Computed values

elementary step SiHCl<sub>3</sub>* + * → SiCl<sub>3</sub>* + H* on Ni(111)
functional: optB88-vdW//rev-vdW-DF2
remark: the same calculation in rev-vdW-DF2 missed its lab check; the path may rise further; it probably has a faster way to split; only an estimate, as no saddle converged; further bonds break past the saddle
E<sub>TS</sub> − E<sub>IS</sub>, with the adsorbed reactant as initial state: 0.26 eV
apparent activation energy relative to the gas-phase reactant: -0.30 eV

ethylbenzene adlayer on Ru(0001), 1.02 nm² cell, PhEt: ethylbenzene
functional: rev-vdW-DF2
remark: not checked against measurements
average binding energy per adsorbate at 1.0 per nm², with negative meaning bound: -2.62 eV
average binding energy per adsorbate at 2.0 per nm², with negative meaning bound: -2.17 eV
average binding energy per adsorbate at 2.9 per nm², with negative meaning bound: -1.51 eV